Computed values

At the RPBE//rev-vdW-DF2 level, dissociation of adsorbed SiHF2 into SiF2* and H* on Si-terminated CoSi2(111) (remark: not checked against measurements) shows a reaction energy (each species adsorbed separately) of -0.15 eV.
According to r2SCAN+rVV10//rev-vdW-DF2, scission of surface-bound Al(CH3)F into surface-bound AlF and CH3 on the Al/Co termination of CoAl(110) (remark: this method puts whole depositions too far uphill; the slab's lower magnetic state isn't used) has a reaction energy (each species adsorbed separately) of -0.50 eV.
At the RPBE//rev-vdW-DF2 level, CHOH* → HCO* + H* on Ru(10-11) (remark: not checked against measurements) shows a reaction energy (each species adsorbed separately) of -0.86 eV.
According to rev-vdW-DF2//r2SCAN+rVV10, the reaction Hf(NMe2)4 → C8H23HfN4* + H* (by C-H scission; Hf(NMe2)4 = tetrakis(dimethylamido)hafnium) at a full inhibitor layer of aniline (bound by aniline → C6H6N* + ½ H2; 4.3 per nm²) on bare NiAl(110) (0.92 nm² cell) (remark: not checked against measurements; the inhibitors move aside, over an unknown barrier) has a reaction energy (from the separated reactants to the adsorbed products) of 0.49 eV.